Simulation summary

formula & space group & functional & formation energy [eV per atom] \\
\hline
orthorhombic O2 P2 Te1 & Cmce, #64 & r2SCAN+rVV10 & -1.01 \\